First-principles data

Pb<sub>4</sub>Zn<sub>3</sub>Te<sub>7</sub> (lead zinc telluride) (space group R3m, rhombohedral)
functional: PBEsol
atomic volume: 28.5 Å³/atom

In<sub>2</sub>Al<sub>4</sub>N<sub>3</sub>As<sub>3</sub> (space group P3m1, trigonal), sheared by +3% between the [0001] and [1-100] axes
functional: r2SCAN
density of states N(E) averaged over approximately E<sub>F</sub> ± 0.4 eV: 0.069 states/eV per atom
strain-induced change in total energy: 1.803 meV per atom
shear stress τ: 1.086 GPa